Simulation summary

PET-OMAD-S (machine-learned potential) predicts that orthorhombic Sr2Mg2SiGe (Pmma) has a volume per atom of 25 A^3/atom.